Computed values

crystal, system, theory, remark, defect-induced initial-state O 1s core-level shift for one atom 4.2 Å from the defect center [eV]
GeO2/Ge(110), "Ge dangling bond (backed by three Ge) (charge -1; 0.5 Å into the Ge from the interface; nearest its centre are Ge at 0.0 Å, Ge at 2.5 Å and Ge at 2.5 Å) in a stack", PBEsol on HSE06 geometries, atoms' shifts narrowly missed their lab check; one small model of the interface, -0.21